Formula, Symmetry, System, Functional, Remark, Result
monoclinic zirconia, -, "Hf incorporated on the Zr sublattice complexed with Ti incorporated on the Zr sublattice, charge -2, spin 1, about C1 symmetry, nucleus: O with 2 Zr at 2.11 to 2.23 Å, 1 Hf at 2.15 Å and 1 Ti at 2.25 Å, 2.25 Å from the atom with the most spin", r2SCAN on HSE06 geometries, in a test radical the isotropic part was over 25% off the all-electron value, ¹⁷O A_iso -0.42 MHz; ¹⁷O anisotropic hfi parameter (A∥ − a)/2 -1.43 MHz
monoclinic hafnium oxide, -, "Bi incorporated on the Hf sublattice, charge 0, spin 1/2, about C1 symmetry, nucleus: O with 2 Hf at 2.03 to 2.11 Å and 1 Bi at 2.13 Å, 2.13 Å from the atom with the most spin", PBEsol on HSE06 geometries, this charge is never the stable one, ¹⁷O A_iso -36.3 MHz; ¹⁷O anisotropic hfi parameter (A∥ − a)/2 -15.9 MHz; oxygen-17 quadrupole coupling constant (QCC) -3.67 MHz; Voronoi atomic spin population ρ 0.099 electrons
alpha-Al2O3, R-3c, "La on Al's site next to Zn on Al's site, charge 0, spin 1/2, about C1 symmetry, nucleus: O with 2 Al at 1.87 to 1.91 Å, 1 Zn at 2.06 Å, 1 O at 2.14 Å and 1 La at 2.19 Å, 2.14 Å from the atom with the most spin", r2SCAN on HSE06 geometries, in a test radical the isotropic part was over 25% off the all-electron value, ¹⁷O A_iso -86.8 MHz; ¹⁷O anisotropic hfi parameter (A∥ − a)/2 -57.2 MHz
ordered Hf₀.₅Zr₀.₅O₂, "Pc, #7", "La incorporated on the Hf sublattice complexed with Si incorporated on the Hf sublattice, polar orthorhombic phase, Hf and Zr in alternate (001) planes, charge 0, spin 1/2, about C1 symmetry, nucleus: O with 1 O at 2.09 Å, 1 Hf at 2.14 Å and 2 Zr at 2.17 to 2.26 Å, with the most spin", r2SCAN on HSE06 geometries, "a lower, rearranged state exists; in a test radical the isotropic part was over 25% off the all-electron value", ¹⁷O A_iso -104 MHz; ¹⁷O anisotropic hfi parameter (A∥ − a)/2 -93.7 MHz
bixbyite In2O3, Ia-3, "Zn on In's site next to Zn on In's site, charge -1, spin 1/2, on the In site with 6 O at a mean 2.18 Å and the In site with 6 O at a mean 2.19 Å, about C1 symmetry, nucleus: O with 3 In at 2.15 to 2.21 Å and 1 Zn at 2.25 Å, 2.53 Å from the atom with the most spin", PBEsol on HSE06 geometries, this charge is never the stable one, ¹⁷O A_iso -20.5 MHz; ¹⁷O anisotropic hfi parameter (A∥ − a)/2 -31.7 MHz; oxygen-17 quadrupole coupling constant (QCC) -2.23 MHz; Voronoi atomic spin population ρ 0.207 electrons
α-quartz SiO2, P3221, "Ge on Si's site next to interstitial Cu, charge 0, spin 1/2, about C1 symmetry, nucleus: O with 1 Si at 1.61 Å, 1 Cu at 1.93 Å and 1 Ge at 2.09 Å, 1.93 Å from the atom with the most spin", r2SCAN on HSE06 geometries, this charge is never the stable one; in a test radical the isotropic part was over 25% off the all-electron value, ¹⁷O A_iso -180 MHz; ¹⁷O anisotropic hfi parameter (A∥ − a)/2 -31.2 MHz
hafnon (hafnium silicate), -, "Al incorporated on the Si sublattice complexed with P incorporated on the Si sublattice, charge -1, spin 1/2, about C1 symmetry, nucleus: O with 1 P at 1.60 Å and 2 Hf at 2.24 to 2.27 Å, 1.6 Å from the atom with the most spin", PBEsol on HSE06 geometries, this charge is never the stable one, ¹⁷O A_iso -16.7 MHz; ¹⁷O anisotropic hfi parameter (A∥ − a)/2 -3.87 MHz; oxygen-17 quadrupole coupling constant (QCC) -5.52 MHz; Voronoi atomic spin population ρ 0.025 electrons
beta-gallium oxide, "C2/m, #12", "Fe incorporated on the Ga sublattice complexed with Li incorporated on the Ga sublattice, charge 0, spin 5/2, on the Ga site with 4 O at a mean 1.84 Å and the Ga site with 6 O at a mean 2.00 Å, about C1 symmetry, nucleus: O with 2 Ga at 1.85 to 1.97 Å and 1 Fe at 1.93 Å, 1.93 Å from the atom with the most spin", DD-PBE0 on HSE06 geometries, -, ¹⁷O A_iso -10.4 MHz; ¹⁷O anisotropic hfi parameter (A∥ − a)/2 -1.08 MHz; oxygen-17 quadrupole coupling constant (QCC) 5.51 MHz; Voronoi atomic spin population ρ 0.072 electrons
C-type yttrium oxide, -, "Sc incorporated on the Y sublattice, charge +1, spin 1/2, on the Y site with 6 O at a mean 2.28 Å, about C1 symmetry, nucleus: O with 4 Y at 2.23 to 2.34 Å, 3.06 Å from the atom with the most spin", PBEsol on HSE06 geometries, -, ¹⁷O A_iso -1.27 MHz; ¹⁷O anisotropic hfi parameter (A∥ − a)/2 -5.34 MHz; oxygen-17 quadrupole coupling constant (QCC) 0.75 MHz; Voronoi atomic spin population ρ 0.034 electrons
anatase TiO2, I41/amd, "Cr on Ti's site, charge +2, spin 1, about Cs symmetry, nucleus: O with 2 Ti at 1.92 to 1.94 Å and 1 Cr at 2.06 Å, 2.06 Å from the atom with the most spin", DD-PBE0 on HSE06 geometries, "a lower, rearranged state exists; the ground state is unsure", ¹⁷O A_iso 0.12 MHz; ¹⁷O anisotropic hfi parameter (A∥ − a)/2 -3.27 MHz; oxygen-17 quadrupole coupling constant (QCC) 2.40 MHz; Voronoi atomic spin population ρ 0.027 electrons
tetragonal strontium titanate, "I4/mcm, #140", "Rh incorporated on the Ti sublattice, charge 0, spin 1/2, about C1 symmetry, nucleus: O with 2 Ti at 1.93 to 1.98 Å and 2 Sr at 2.64 to 2.68 Å, 4.26 Å from the atom with the most spin", HSE06 hybrid DFT, some of the distortion may be the host's own, ¹⁷O A_iso -1.15 MHz; ¹⁷O anisotropic hfi parameter (A∥ − a)/2 -1.14 MHz; oxygen-17 quadrupole coupling constant (QCC) -1.28 MHz; EFG asymmetry parameter η 0.04; Voronoi atomic spin population ρ 0.006 electrons; net p-electron spin within the atom's projector augmented-wave sphere 0.005 electrons
B4 zinc oxide, -, "Ag incorporated on the Zn sublattice complexed with Mg incorporated on the Zn sublattice, charge +1, spin 1, about C1 symmetry, nucleus: O with 3 Zn at 2.02 to 2.03 Å and 1 Ag at 2.13 Å, 2.13 Å from the atom with the most spin, mean of 2 alike", DD-PBE0 on HSE06 geometries, -, ¹⁷O A_iso -24.8 MHz; ¹⁷O anisotropic hfi parameter (A∥ − a)/2 -31.5 MHz; oxygen-17 quadrupole coupling constant (QCC) -7.33 MHz; Voronoi atomic spin population ρ 0.401 electrons
MgO, Fm-3m, "N on O's site next to Ti on Mg's site, charge 0, spin 1/2, about C4v symmetry, nucleus: O with 6 Mg at 2.09 to 2.10 Å, 4.71 Å from the atom with the most spin, mean of 8 alike", HSE06 hybrid DFT, -, ¹⁷O A_iso -0.46 MHz; ¹⁷O anisotropic hfi parameter (A∥ − a)/2 -0.16 MHz; oxygen-17 quadrupole coupling constant (QCC) 0.05 MHz; Voronoi atomic spin population ρ 0.001 electrons